First-principles data

Crystal & Space group & System & Theory & Distance between O and its nearest Hf neighbour [Å] & O–Hf stretching force constant for the nearest Hf atom [eV/Å²] & O–Hf distance to the 2nd nearest Hf atom [Å] & Bond-stretching force constant between oxygen and its 2nd closest hafnium atom [eV/Å²] & Separation between oxygen and its 3rd closest neighbouring hafnium atom [Å] & k$_{stretch}$(O–Hf) for the 3rd nearest Hf [eV/Å²] \\
\hline
monoclinic HfO$_2$ & P2$_1$/c, #14 & 3-fold O lattice site & r2SCAN & 2.03 & 7.6 & 2.04 & 6.7 & 2.13 & 3.9 \\